DFT results

Formula	Symmetry	Case	Functional	Result
orthorhombic CoHfO8Sr4	Cmmm, orthorhombic	-	hybrid DFT (HSE06)	calculated smallest direct band-gap energy Eg,dir 2.92 eV; calculated band gap with SOC 2.90 eV
Ba2La2Bi2P	I4/mmm	-	r2SCAN+rVV10	elastic stiffness constant C11 101 GPa; elastic stiffness constant C12 9.6 GPa; elastic stiffness constant C13 13.7 GPa; elastic stiffness constant C33 79.5 GPa; elastic stiffness constant C44 10.2 GPa; elastic stiffness constant C66 16.7 GPa
Cu2SO4	Fddd	-	hybrid DFT (HSE06)	calculated bandgap 3.0 eV
orthorhombic La7N2Zn3	Cmmm, orthorhombic	-	DFT (r2SCAN)	La 5d contribution to N(EF) in states per eV per La atom 0.83; La 4f contribution to N(EF) in states per eV per La atom 0.080; Zn 3d contribution to N(EF) in states per eV per Zn atom 0.011; N 2p contribution to N(EF) in states per eV per N atom 0.041
triclinic Br3KTi	P1, triclinic	-	r2SCAN+U+rVV10	elastic stiffness constant C45 0.0 GPa; elastic stiffness constant C46 0.0 GPa; elastic stiffness constant C56 0.0 GPa
orthorhombic Ba2HfS5Zn	Cmc21, orthorhombic	-	hybrid DFT (HSE06)	calculated smallest direct band-gap energy Eg,dir 2.03 eV; calculated band gap with SOC 1.90 eV; calculated SOC-corrected minimum direct gap 2.01 eV
HT-PdSbYb	-	121Sb Mössbauer spectrum	DFT (r2SCAN)	Sb isomer shift relative to InSb 1.85 mm/s; Sb quadrupole coupling constant -3.87 mm/s; electric field gradient Vzz at Sb 8.83 ×10²¹ V/m²; Sb-site field-gradient asymmetry parameter 0.26
orthorhombic AlGaV4	Cmmm, orthorhombic	-	DFT (r2SCAN)	density of electronic states at εF 0.82 per eV per atom